Task: estimate the r2SCAN on r2SCAN+rVV10 geometries result for a freestanding (110)-oriented HfO₂ thin film 8 cation layers thick, cut from the ferroelectric orthorhombic Pca2_1 phase (polar axis c, with 1 H2O taken up on each face per 36 Å² cell) (remark: the same calculation in r2SCAN+rVV10 missed its lab check).
Answer: surface energy (mean of both faces, relative to the crystal and free H2O at 0 K) 0.82 J/m2 and energy change from the bare film (per H2O taken up, negative if favorable) -2.280 eV

Q: What does PBEsol on r2SCAN+rVV10 geometries give for a free-standing (001) slab of monoclinic (P21/c) Hf₀.₅Zr₀.₅O₂ with 8 cation layers (Hf and Zr in alternate planes, in-plane lattice relaxed, with areas as cut, bare) (remark: not checked against measurements)?
A: The surface energy (mean of both faces) is 1.48 J/m2, the energy relative to the bulk monoclinic (P21/c) phase is 307.9 meV per cation, the energy of the crystal that it was cut from relative to the bulk monoclinic (P21/c) phase is 0.1 meV per cation and the magnitude of the difference between its faces' vacuum levels is 0.17 eV.